Relaxed structures from a DFT study of Pt on Ga's site in Ga7AlAs8 (F-43m)

They can include metastable forms and reference structures, such as a clean host or a free molecule. Learned potentials proposed many of the starting structures, and made any amorphous part.

A periodic cell (Al4As32Ga27Pt, net moment 3 μB), relaxed in HSE06:
64
Lattice="0 11.3396 0 -11.3396 0 0 0 0 11.3396" pbc="T T T"
Al -0.009 5.667 0.003
Al -5.673 11.331 0.003
Pt -0.022 11.318 0.015
As -7.086 1.416 1.411
As -1.41 1.425 1.407
As -9.924 4.254 1.41
As -4.254 4.257 1.416
As -7.083 7.085 1.416
As -1.415 7.096 1.411
As -9.915 9.93 1.407
As -4.244 9.925 1.411
Ga -8.504 0.011 2.834
Ga -2.829 0.007 2.824
Ga -11.328 2.836 2.834
Ga -5.67 2.833 2.831
Ga -8.507 5.67 2.83
Ga -2.834 5.681 2.829
Ga -11.332 8.511 2.825
Ga -5.659 8.506 2.829
As -4.253 1.415 4.25
As -7.089 4.251 4.247
As -1.421 4.257 4.25
As -9.924 7.086 4.25
As -7.082 9.919 4.25
As -1.415 9.925 4.24
As -9.93 1.41 4.259
As -4.262 7.079 4.257
Ga -5.677 0.014 5.672
Ga -8.507 2.833 5.667
Ga -2.835 2.833 5.666
Ga -11.326 5.663 5.671
Al -5.677 5.662 5.673
Ga -8.507 8.505 5.666
Ga -2.834 8.506 5.654
Al -0.008 11.332 5.67
As -7.099 1.417 7.094
As -1.416 1.416 7.083
As -9.923 4.241 7.094
As -4.252 4.252 7.085
As -7.088 7.088 7.085
As -1.42 7.085 7.077
As -9.924 9.924 7.084
As -4.255 9.919 7.077
Ga -8.52 -0.001 8.515
Ga -2.839 0.01 8.5
Ga -5.671 2.834 8.502
Ga -0.001 2.82 8.515
Ga -8.506 5.668 8.502
Ga -2.834 5.67 8.503
Ga -11.33 8.501 8.5
Ga -5.67 8.506 8.502
As -4.263 1.411 9.926
As -7.099 4.241 9.92
As -1.415 4.252 9.919
As -9.929 7.077 9.926
As -4.255 7.085 9.92
As -7.088 9.924 9.919
As -1.412 9.928 9.909
As -9.957 1.383 9.954
Ga -8.519 2.821 11.338
Ga -2.837 2.835 11.325
Ga -5.677 5.663 11.323
Ga -8.505 8.502 11.325
Ga -2.83 8.51 11.328

A periodic cell (Al4As32Ga27Pt, net moment 1 μB), relaxed in HSE06:
64
Lattice="0 11.3396 0 -11.3396 0 0 0 0 11.3396" pbc="T T T"
Al -0.013 5.665 0.006
Ga -2.866 8.474 0.039
Al -5.675 11.326 0.006
As -1.449 1.328 1.349
As -10.012 9.89 1.349
As -7.098 1.416 1.396
As -9.924 4.242 1.396
As -4.265 4.25 1.42
As -7.09 7.074 1.42
As -1.434 7.062 1.434
As -4.277 9.906 1.433
Ga -8.548 0.004 2.781
Ga -11.336 2.792 2.781
Ga -5.677 2.821 2.834
Ga -8.519 5.663 2.834
Ga -2.848 5.657 2.849
Ga -5.683 8.492 2.849
Ga -0.008 8.492 2.825
Ga -2.848 11.332 2.825
As -9.941 1.399 4.244
As -1.415 4.225 4.244
As -7.087 4.253 4.24
As -7.114 9.925 4.244
As -1.419 9.92 4.238
As -4.249 1.41 4.25
As -9.93 7.09 4.25
As -4.257 7.083 4.274
Ga -8.507 2.833 5.649
Ga -5.667 0.019 5.666
Ga -2.832 2.817 5.678
Ga -11.321 5.673 5.666
Al -5.679 5.661 5.674
Ga -8.523 8.508 5.678
Ga -2.826 8.514 5.669
Al -0.013 11.327 5.671
As -7.084 1.422 7.064
As -1.397 1.415 7.106
As -9.918 4.256 7.064
As -4.24 4.259 7.08
As -7.081 7.1 7.08
As -1.41 7.107 7.107
As -9.924 9.943 7.106
As -4.233 9.93 7.107
Ga -8.492 0.036 8.507
Ga -11.304 2.848 8.507
Ga -5.673 2.843 8.481
Ga -8.496 5.667 8.481
Ga -2.828 5.67 8.51
Ga -5.67 8.512 8.51
Ga -2.804 0.03 8.563
Ga -11.31 8.536 8.563
As -4.284 1.427 9.928
As -9.88 1.46 9.9
As -1.411 4.245 9.922
As -7.065 4.275 9.901
As -9.913 7.055 9.928
As -4.254 7.086 9.918
As -7.095 9.928 9.922
As -1.417 9.922 10.065
Pt -11.29 0.05 11.277
Ga -2.844 2.836 11.327
Ga -8.478 2.862 11.304
Ga -5.667 5.673 11.324
Ga -8.504 8.496 11.327

A periodic cell (Al4As32Ga27Pt, charge +2, net moment 1 μB), relaxed in DD-RSH-CAM:
64
Lattice="0 11.3396 0 -11.3396 0 0 0 0 11.3396" pbc="T T T"
Ga -8.502 2.837 0.009
Al -0.015 5.664 0.01
Ga -2.851 8.489 0.028
Al -5.676 11.326 0.01
Pt -0.018 11.322 0.008
As -7.079 1.419 1.402
As -1.403 1.368 1.404
As -4.244 4.243 1.419
As -9.921 4.261 1.402
As -7.097 7.096 1.418
As -1.417 7.079 1.414
As -9.972 9.936 1.404
As -4.261 9.922 1.414
Ga -8.502 0.056 2.831
Ga -11.283 2.838 2.831
Ga -5.669 2.836 2.833
Ga -8.504 5.671 2.833
Ga -2.84 5.677 2.835
Ga -5.663 8.5 2.834
Ga -0.032 8.491 2.846
Ga -2.849 11.308 2.846
As -4.249 1.419 4.245
As -1.425 4.245 4.24
As -7.086 4.254 4.247
As -9.921 7.091 4.245
As -7.095 9.915 4.24
As -9.935 1.405 4.276
As -4.269 7.071 4.263
As -1.418 9.922 4.259
Ga -5.675 0.026 5.671
Ga -8.498 2.842 5.668
Ga -2.837 2.837 5.666
Ga -11.313 5.665 5.67
Al -5.678 5.661 5.674
Ga -8.503 8.503 5.666
Ga -2.84 8.499 5.659
Al -0.014 11.326 5.672
As -7.096 1.423 7.092
As -1.407 1.419 7.074
As -9.917 4.244 7.092
As -4.253 4.255 7.081
As -7.085 7.087 7.08
As -1.424 7.094 7.09
As -9.921 9.933 7.074
As -4.245 9.915 7.09
Ga -2.835 0.054 8.498
Ga -5.671 2.842 8.495
Ga -0.012 2.836 8.498
Ga -8.498 5.669 8.494
Ga -2.837 5.67 8.5
Ga -11.285 8.505 8.498
Ga -5.67 8.503 8.499
Ga -8.503 11.328 8.498
As -4.279 1.404 9.931
As -7.096 4.244 9.913
As -1.405 4.26 9.916
As -9.936 7.06 9.931
As -4.25 7.09 9.915
As -7.08 9.934 9.916
As -9.959 1.381 9.956
As -1.41 9.929 9.963
Ga -2.831 2.835 11.28
Ga -5.674 5.666 11.31
Ga -8.505 8.508 11.28

A periodic cell (Al4As32Ga27Pt, net moment 1 μB), relaxed in DD-RSH-CAM:
64
Lattice="0 11.3396 0 -11.3396 0 0 0 0 11.3396" pbc="T T T"
Al -0.015 5.654 0.007
Ga -2.865 8.473 0.04
Al -5.686 11.325 0.007
As -1.438 1.325 1.355
As -7.098 1.418 1.396
As -9.922 4.243 1.398
As -4.259 4.249 1.419
As -7.091 7.085 1.418
As -1.426 7.058 1.428
As -10.023 9.89 1.353
As -4.276 9.918 1.426
Ga -8.557 0.006 2.775
Ga -11.338 2.792 2.781
Ga -5.679 2.826 2.832
Ga -8.513 5.663 2.831
Ga -2.847 5.659 2.85
Ga -5.679 8.498 2.846
Ga -0.01 8.486 2.834
Ga -2.847 11.336 2.83
As -9.952 1.391 4.246
As -1.413 4.227 4.239
As -7.09 4.252 4.249
As -7.116 9.929 4.234
As -1.415 9.926 4.243
As -4.252 1.419 4.251
As -9.92 7.088 4.252
As -4.262 7.081 4.276
Ga -8.513 2.825 5.65
Ga -5.663 0.014 5.661
Ga -2.832 2.825 5.676
Ga -11.327 5.678 5.661
Al -5.679 5.66 5.675
Ga -8.514 8.511 5.676
Ga -2.826 8.515 5.671
Al -0.015 11.324 5.679
As -7.08 1.418 7.062
As -1.398 1.421 7.099
As -9.92 4.261 7.059
As -4.25 4.256 7.083
As -7.083 7.09 7.081
As -1.406 7.113 7.107
As -9.92 9.941 7.099
As -4.225 9.935 7.11
Ga -8.495 0.038 8.504
Ga -5.67 2.832 8.491
Ga -11.303 2.851 8.501
Ga -8.503 5.666 8.489
Ga -2.826 5.67 8.504
Ga -5.671 8.515 8.504
Ga -2.791 0.03 8.566
Ga -11.309 8.54 8.56
As -4.278 1.412 9.939
As -9.888 1.457 9.899
As -1.412 4.246 9.918
As -7.062 4.275 9.904
As -9.926 7.055 9.934
As -4.254 7.087 9.909
As -7.096 9.929 9.918
As -1.407 9.92 10.069
Pt -11.29 0.042 11.279
Ga -2.835 2.829 11.332
Ga -8.483 2.86 11.301
Ga -5.663 5.678 11.327
Ga -8.514 8.502 11.326

A periodic cell (Al4As32Ga27Pt, charge -1, net moment 2 μB), relaxed in DD-RSH-CAM:
64
Lattice="0 11.3396 0 -11.3396 0 0 0 0 11.3396" pbc="T T T"
Ga -2.809 2.797 0.016
Al -0.012 5.655 0.01
Ga -8.544 8.53 0.015
Al -5.684 11.328 0.009
As -1.402 1.327 1.395
As -7.106 1.411 1.407
As -9.928 4.233 1.407
As -4.25 4.248 1.411
As -7.093 7.09 1.411
As -1.417 7.087 1.413
As -10.013 9.937 1.395
As -4.253 9.924 1.414
Ga -2.837 0.011 2.835
Ga -5.676 2.826 2.824
Ga -0.02 2.793 2.803
Ga -8.515 5.663 2.824
Ga -2.833 5.668 2.83
Ga -11.329 8.502 2.834
Ga -5.672 8.507 2.83
Ga -8.547 11.319 2.802
As -1.414 4.245 4.245
As -7.088 4.252 4.247
As -7.095 9.927 4.245
As -9.939 1.4 4.255
As -4.26 1.419 4.255
As -9.92 7.08 4.255
As -4.265 7.075 4.258
As -1.419 9.92 4.25
Ga -5.666 0.007 5.663
Ga -8.512 2.829 5.661
Ga -2.827 2.824 5.671
Ga -11.332 5.674 5.662
Al -5.678 5.661 5.675
Ga -8.515 8.513 5.671
Ga -2.836 8.503 5.668
Al -0.013 11.328 5.677
As -7.072 1.422 7.068
As -1.409 1.411 7.1
As -4.251 4.249 7.082
As -9.918 4.27 7.069
As -7.09 7.088 7.082
As -1.415 7.09 7.092
As -9.929 9.932 7.099
As -4.249 9.924 7.092
Ga -8.5 0.039 8.496
Ga -11.301 2.84 8.496
Ga -5.663 2.827 8.508
Ga -8.512 5.677 8.509
Ga -2.83 5.663 8.51
Ga -5.677 8.51 8.511
Ga -0.019 8.534 8.54
Ga -2.807 11.32 8.54
As -4.257 1.398 9.938
As -9.885 1.455 9.878
As -1.41 4.237 9.924
As -7.073 4.266 9.913
As -9.943 7.082 9.938
As -4.257 7.082 9.916
As -7.104 9.929 9.925
As -1.4 9.94 10.008
Pt -11.281 0.059 11.278
Ga -8.501 2.838 11.296
Ga -5.667 5.674 11.325
Ga -2.837 8.504 11.326

A periodic cell (Al4As32Ga27Pt, charge -2, net moment 1 μB), relaxed in DD-RSH-CAM:
64
Lattice="0 11.3396 0 -11.3396 0 0 0 0 11.3396" pbc="T T T"
Ga -2.867 2.853 0.032
Al -0.015 5.659 -0.001
Ga -8.486 8.473 0.033
Al -5.68 11.326 -0.001
Pt -11.283 0.053 0.076
As -7.11 1.401 1.4
As -1.474 1.403 1.352
As -9.938 4.23 1.398
As -4.282 4.283 1.43
As -7.057 7.056 1.429
As -1.413 7.097 1.409
As -9.933 9.865 1.356
As -4.245 9.925 1.409
Ga -2.828 0.048 2.805
Ga -5.686 2.819 2.823
Ga -0.059 2.79 2.78
Ga -8.521 5.653 2.824
Ga -2.828 5.68 2.834
Ga -11.291 8.513 2.807
Ga -5.66 8.51 2.834
Ga -8.548 11.279 2.784
As -9.955 1.385 4.223
As -1.406 9.935 4.214
As -4.267 1.416 4.258
As -7.091 4.249 4.25
As -1.413 4.252 4.253
As -9.923 7.073 4.258
As -4.255 7.084 4.271
As -7.086 9.925 4.255
Ga -8.529 2.812 5.641
Ga -5.668 0.011 5.671
Ga -2.832 2.825 5.67
Ga -11.328 5.672 5.67
Al -5.677 5.662 5.676
Ga -8.516 8.508 5.671
Ga -2.813 8.525 5.656
Al -0.014 11.326 5.672
As -7.093 1.415 7.067
As -1.411 1.413 7.099
As -9.926 4.248 7.067
As -4.249 4.256 7.089
As -7.084 7.09 7.088
As -1.405 7.103 7.088
As -9.927 9.93 7.1
As -4.237 9.933 7.086
Ga -8.522 0.052 8.521
Ga -11.289 2.817 8.52
Ga -5.677 2.825 8.498
Ga -8.517 5.665 8.498
Ga -2.821 5.677 8.508
Ga -5.664 8.519 8.508
Ga -0.026 8.55 8.561
Ga -2.792 11.313 8.559
As -9.95 1.39 9.922
As -4.262 1.411 9.928
As -1.419 4.236 9.921
As -7.09 4.253 9.914
As -9.93 7.078 9.931
As -4.249 7.092 9.921
As -7.103 9.922 9.922
As -1.345 9.998 10.028
Ga -8.535 2.805 11.277
Ga -5.669 5.67 11.317
Ga -2.804 8.536 11.302

A periodic cell (Al4As32Ga27Pt, charge -3), relaxed in DD-RSH-CAM:
64
Lattice="0 11.3396 0 -11.3396 0 0 0 0 11.3396" pbc="T T T"
Al -0.009 5.659 0.004
Al -5.68 11.332 0.004
Ga -2.817 2.81 0.064
Ga -8.53 8.523 0.063
As -7.108 1.409 1.412
As -1.377 1.391 1.374
As -9.93 4.232 1.412
As -4.263 4.275 1.415
As -7.065 7.077 1.415
As -1.403 7.12 1.396
As -4.22 9.937 1.396
As -9.949 9.963 1.373
Ga -2.796 0.073 2.79
Ga -5.674 2.826 2.823
Ga -0.067 2.811 2.812
Ga -8.513 5.666 2.823
Ga -2.819 5.692 2.815
Ga -11.266 8.544 2.79
Ga -5.647 8.52 2.816
Ga -8.53 11.273 2.812
As -9.942 1.398 4.236
As -1.402 9.938 4.215
As -4.26 1.418 4.257
As -7.095 4.244 4.254
As -1.419 4.275 4.26
As -9.921 7.081 4.257
As -4.26 7.079 4.256
As -7.066 9.92 4.26
Ga -2.82 8.52 5.642
Ga -5.672 0.018 5.667
Ga -8.526 2.814 5.668
Ga -2.827 2.827 5.672
Ga -11.321 5.668 5.667
Al -5.68 5.66 5.675
Ga -8.513 8.513 5.672
Al -0.009 11.331 5.675
As -7.091 1.407 7.087
As -1.416 1.407 7.105
As -9.932 4.249 7.086
As -4.259 4.245 7.092
As -7.095 7.08 7.091
As -1.419 7.077 7.06
As -9.933 9.924 7.104
As -4.263 9.921 7.06
Ga -8.546 0.058 8.542
Ga -11.281 2.793 8.543
Ga -5.672 2.814 8.521
Ga -8.526 5.668 8.521
Ga -2.827 5.666 8.508
Ga -5.675 8.513 8.507
Ga -0.067 8.522 8.527
Ga -2.817 11.273 8.527
As -4.241 1.399 9.938
As -1.418 4.232 9.927
As -7.09 4.251 9.927
As -9.942 7.098 9.938
As -4.262 7.079 9.916
As -7.107 9.922 9.928
As -1.377 9.963 9.944
As -9.975 1.365 9.97
Pt -11.338 0.002 11.334
Ga -8.545 2.794 11.274
Ga -5.672 5.668 11.318
Ga -2.796 8.544 11.26

A periodic cell (Al4As32Ga27Pt, charge +3), relaxed in DD-RSH-CAM:
64
Lattice="0 11.3396 0 -11.3396 0 0 0 0 11.3396" pbc="T T T"
Al -0.011 5.672 0.01
Ga -2.845 8.495 0.029
Al -5.667 11.33 0.009
Pt -0.057 11.283 0.03
Ga -8.502 2.837 0.078
As -7.061 1.412 1.421
As -1.378 1.441 1.371
As -9.927 4.279 1.42
As -4.247 4.253 1.423
As -7.087 7.093 1.423
As -1.412 7.087 1.409
As -4.254 9.928 1.409
As -9.899 9.962 1.371
Ga -5.658 2.844 2.842
Ga -8.495 5.681 2.843
Ga -2.838 5.687 2.835
Ga -5.654 8.501 2.834
Ga -0.033 8.513 2.826
Ga -2.827 11.307 2.825
Ga -8.476 0.065 2.858
Ga -11.274 2.864 2.857
As -4.237 1.411 4.235
As -1.433 4.254 4.248
As -9.928 7.103 4.234
As -7.086 9.906 4.247
As -1.409 9.932 4.248
As -9.937 1.404 4.277
As -7.086 4.253 4.252
As -4.268 7.072 4.262
Ga -2.837 8.502 5.644
Ga -5.683 0.031 5.675
Ga -8.5 2.84 5.67
Ga -2.843 2.838 5.665
Ga -11.308 5.658 5.675
Al -5.677 5.662 5.672
Ga -8.502 8.497 5.665
Al -0.011 11.329 5.673
As -7.121 1.419 7.113
As -1.415 1.414 7.067
As -9.922 4.219 7.114
As -4.26 4.253 7.081
As -7.087 7.08 7.08
As -1.431 7.087 7.075
As -9.925 9.925 7.068
As -4.252 9.908 7.074
Ga -2.86 0.061 8.472
Ga -5.678 2.839 8.495
Ga -0.055 2.823 8.517
Ga -8.501 5.663 8.494
Ga -2.843 5.673 8.489
Ga -11.278 8.48 8.472
Ga -5.666 8.498 8.488
Ga -8.515 11.285 8.517
As -4.281 1.405 9.927
As -7.122 4.219 9.915
As -1.412 4.28 9.918
As -9.935 7.058 9.927
As -4.249 7.092 9.917
As -7.06 9.928 9.918
As -1.407 9.933 9.897
As -10.001 1.338 10.033
Ga -2.854 2.865 11.261
Ga -5.683 5.656 11.305
Ga -8.475 8.485 11.26

A periodic cell (Al4As32Ga27Pt, charge +1, net moment 2 μB), relaxed in DD-RSH-CAM:
64
Lattice="0 11.3396 0 -11.3396 0 0 0 0 11.3396" pbc="T T T"
Ga -8.512 2.828 0.004
Al -0.013 5.665 0.004
Ga -2.841 8.498 0.023
Al -5.675 11.327 0.004
Pt -0.013 11.328 0.052
As -7.082 1.415 1.403
As -1.46 1.414 1.363
As -9.925 4.258 1.403
As -4.264 4.265 1.424
As -7.075 7.076 1.424
As -1.416 7.079 1.416
As -9.928 9.879 1.361
As -4.261 9.924 1.416
Ga -8.518 0.025 2.808
Ga -11.315 2.824 2.809
Ga -5.672 2.834 2.836
Ga -8.506 5.668 2.835
Ga -2.84 5.677 2.841
Ga -5.662 8.5 2.84
Ga -0.004 8.497 2.828
Ga -2.843 11.336 2.828
As -1.419 4.24 4.239
As -7.1 9.922 4.238
As -1.411 9.93 4.235
As -9.945 1.396 4.252
As -4.254 1.415 4.251
As -7.088 4.252 4.251
As -9.924 7.086 4.251
As -4.259 7.081 4.271
Ga -5.677 0.02 5.675
Ga -8.51 2.83 5.658
Ga -2.838 2.835 5.667
Ga -11.32 5.663 5.674
Al -5.676 5.663 5.673
Ga -8.504 8.502 5.667
Ga -2.824 8.516 5.658
Al -0.014 11.326 5.67
As -7.106 1.416 7.09
As -1.406 1.421 7.076
As -9.924 4.234 7.09
As -4.255 4.257 7.082
As -7.083 7.085 7.082
As -1.413 7.105 7.093
As -9.919 9.934 7.077
As -4.234 9.928 7.094
Ga -2.819 0.05 8.523
Ga -5.678 2.837 8.493
Ga -0.004 2.826 8.517
Ga -8.503 5.662 8.492
Ga -2.833 5.677 8.497
Ga -11.289 8.519 8.522
Ga -5.663 8.508 8.497
Ga -8.513 11.336 8.517
As -4.279 1.415 9.93
As -7.1 4.24 9.912
As -1.413 4.264 9.914
As -9.925 7.059 9.93
As -4.248 7.093 9.915
As -7.076 9.927 9.914
As -9.967 1.372 9.959
As -1.394 9.943 9.974
Ga -2.865 2.872 11.302
Ga -5.675 5.665 11.316
Ga -8.468 8.474 11.302

A periodic cell (Al4As32Ga27Pt, charge +1), relaxed in DD-RSH-CAM:
64
Lattice="0 11.3396 0 -11.3396 0 0 0 0 11.3396" pbc="T T T"
Al -0.016 5.663 0.009
Ga -2.858 8.482 0.043
Al -5.677 11.323 0.009
As -1.404 1.281 1.404
As -7.096 1.414 1.39
As -9.926 4.244 1.39
As -4.243 4.226 1.412
As -7.114 7.097 1.412
As -1.431 7.058 1.429
As -10.059 9.935 1.404
As -4.282 9.909 1.429
Ga -8.542 0.041 2.804
Ga -11.299 2.798 2.804
Ga -5.678 2.821 2.827
Ga -8.518 5.662 2.827
Ga -2.846 5.653 2.845
Ga -5.687 8.494 2.845
Ga -0.043 8.482 2.854
Ga -2.858 11.297 2.854
As -4.248 1.415 4.243
As -1.414 4.225 4.238
As -7.079 4.261 4.237
As -9.925 7.092 4.243
As -7.115 9.926 4.238
As -9.93 1.41 4.283
As -4.27 7.07 4.263
As -1.436 9.904 4.277
Ga -5.666 0.022 5.662
Ga -2.831 2.822 5.671
Ga -8.49 2.85 5.663
Ga -11.318 5.674 5.662
Al -5.678 5.662 5.675
Ga -8.518 8.509 5.671
Ga -2.849 8.491 5.685
Al -0.016 11.323 5.669
As -7.067 1.431 7.066
As -1.393 1.413 7.09
As -9.909 4.273 7.066
As -4.241 4.259 7.074
As -7.081 7.098 7.074
As -1.416 7.095 7.111
As -9.926 9.947 7.09
As -4.245 9.924 7.111
Ga -8.486 0.034 8.479
Ga -2.806 0.038 8.536
Ga -5.665 2.85 8.488
Ga -11.306 2.854 8.479
Ga -8.49 5.675 8.488
Ga -2.833 5.665 8.513
Ga -11.302 8.534 8.536
Ga -5.675 8.507 8.513
As -9.894 1.446 9.889
As -4.282 1.404 9.927
As -1.394 4.244 9.918
As -7.072 4.268 9.906
As -9.936 7.057 9.927
As -4.246 7.094 9.923
As -7.096 9.946 9.918
As -1.406 9.934 10.059
Pt -11.288 0.051 11.284
Ga -2.808 2.799 11.294
Ga -8.488 2.852 11.303
Ga -5.667 5.673 11.31
Ga -8.541 8.531 11.294

A periodic cell (Al4As32Ga27Pt, net moment 1 μB), relaxed in DD-RSH-CAM:
64
Lattice="0 11.3396 0 -11.3396 0 0 0 0 11.3396" pbc="T T T"
Al -0.01 5.666 0.004
Al -5.674 11.331 0.004
Pt -0.024 11.316 0.017
As -7.084 1.415 1.408
As -1.406 1.424 1.403
As -9.925 4.256 1.407
As -4.254 4.257 1.415
As -7.083 7.086 1.415
As -1.412 7.096 1.408
As -9.917 9.934 1.403
As -4.245 9.928 1.408
Ga -8.505 0.011 2.832
Ga -2.826 0.01 2.822
Ga -11.328 2.835 2.832
Ga -5.669 2.832 2.83
Ga -8.508 5.671 2.83
Ga -2.833 5.681 2.829
Ga -11.33 8.514 2.822
Ga -5.659 8.507 2.828
As -4.253 1.414 4.249
As -7.087 4.253 4.249
As -1.42 4.257 4.249
As -9.925 7.087 4.249
As -7.083 9.92 4.249
As -1.412 9.928 4.24
As -9.933 1.407 4.262
As -4.265 7.075 4.26
Ga -5.677 0.015 5.672
Ga -8.507 2.833 5.668
Ga -2.835 2.833 5.665
Ga -11.325 5.663 5.672
Al -5.678 5.661 5.674
Ga -8.507 8.506 5.665
Ga -2.833 8.506 5.654
Al -0.009 11.331 5.671
As -7.101 1.415 7.096
As -1.413 1.415 7.081
As -9.925 4.24 7.096
As -4.253 4.254 7.083
As -7.086 7.087 7.082
As -1.419 7.085 7.078
As -9.925 9.927 7.081
As -4.254 9.92 7.077
Ga -8.523 0.002 8.52
Ga -2.837 0.01 8.501
Ga -11.338 2.816 8.519
Ga -5.673 2.833 8.503
Ga -8.507 5.668 8.503
Ga -2.834 5.671 8.503
Ga -11.329 8.503 8.501
Ga -5.669 8.506 8.503
As -4.266 1.407 9.929
As -7.1 4.24 9.921
As -1.412 4.255 9.92
As -9.933 7.074 9.929
As -4.254 7.086 9.921
As -7.085 9.927 9.921
As -1.409 9.931 9.911
As -9.964 1.376 9.961
Ga -8.523 2.817 11.335
Ga -2.836 2.834 11.325
Ga -5.677 5.663 11.322
Ga -8.506 8.504 11.325
Ga -2.827 8.513 11.326
